{"compound": "PbCuSr2Te4", "space_group": "#10", "method": "DFT (r2SCAN)", "average distance from the Cu site to its 6 nearest neighbors [Å]": 3.074}
{"compound": "K6Cu2IBr3", "space_group": "C2", "method": "hybrid DFT (HSE06)", "average distance from the Cu site to its 6 nearest neighbors [Å]": 3.453}